Calculated properties

Compound; System; Functional; Remark; Result
initially bare W(110), then modified (added Cl: 10.6 per nm²); recoil ejection of Cl from the surface, kick along the outward normal to the Cl atom, which has 1 Cl-W bond to the surface and is outermost, 0.85 nm² cell at 0 K, one trajectory after a recoil of 3.765 eV; r2SCAN molecular dynamics; the fragment may still share charge with the slab where its flight was stopped; "potential energy change at 13.37 fs 0.72 eV; potential energy change at 25.01 fs 1.40 eV; potential energy change at 41.28 fs 2.04 eV; potential energy change at 57.19 fs 2.41 eV; potential energy change at 79.39 fs 2.68 eV; potential energy change at 104.7 fs 2.82 eV"
Si(111), with one H on each top Si atom, then modified (H replaced by Cl: 5.2 per nm²); recoil ejection of SiCl from the surface, kick along the outward normal to the group SiCl as a whole, which has 3 Si-Si bonds to the surface and whose Si lies 2.07 Å below the highest atom, 1.15 nm² cell at 0 K, one trajectory after a recoil of 8.998 eV; r2SCAN molecular dynamics; -; "potential energy change at 9.94 fs 0.86 eV; potential energy change at 20.82 fs 2.65 eV; potential energy change at 35.24 fs 4.70 eV; potential energy change at 50.64 fs 5.97 eV; potential energy change at 72.64 fs 6.80 eV; potential energy change at 99.04 fs 7.48 eV"
bare (111) face of Pt; one impact of a neutral 6.8 eV Xe atom, target at 0 K, bombarded at 30° to the normal, line of incidence 1.76 and 1.02 Å from two Pt atoms in the top surface plane, depth zero at the highest host atom, negative on the vacuum side; r2SCAN molecular dynamics; one trajectory, not a mean; "potential energy change at 113.7 fs 2.53 eV; potential energy change at 149.7 fs 2.40 eV; potential energy change at 215.7 fs 2.40 eV; potential energy change at 245.7 fs 2.55 eV; potential energy change at 275.7 fs 2.35 eV; potential energy change at 335.7 fs 1.37 eV"